{"formula": "TiMoS4", "sg": "P-6m2, No. 187", "case": "ε_[1-100] = -0.75%, uniaxial", "xc": "PBE+D3(BJ)", "volume [Å³ per atom]": 18}
{"formula": "Ge2AlTaO6", "sg": "Fm-3m", "xc": "DFT (PBE)", "remark": "doubtful", "hole mass (harmonic mean over directions) [m_e]": 0.668}
{"formula": "ordered Si0.5Ge2.5Sb4", "sg": "Pm, No. 6", "xc": "DFT (PBE)", "mean distance from the Sb site to its 3 nearest neighbours [Å]": 2.733}
{"formula": "ScMn6Ge6", "sg": "P6/mmm, No. 191", "case": "+3% strain along [1-100], no Poisson relaxation", "xc": "DFT (PBE)", "net magnetic moment [μB per atom]": 0.9}
{"formula": "Ti2Nb3CrN6", "sg": "P3m1, No. 156", "case": "ε_[11-20] = -1%, uniaxial", "xc": "DFT (PBEsol)", "mean transverse strain [%]": 0.308}
{"formula": "Sn2S3Se", "sg": "P3m1", "xc": "r²SCAN+rVV10", "remark": "doubtful: it includes the strain energy of another functional's geometry", "formation energy [eV per atom]": -0.5}
{"formula": "Mg2EuPd3In", "sg": "Pmmn, No. 59", "xc": "PBE+U", "volume [Å³ per atom]": 21}
{"formula": "ScZnAlC2", "sg": "P-4m2, No. 115", "xc": "DFT (PBEsol)", "formation energy [eV per atom]": 0.3}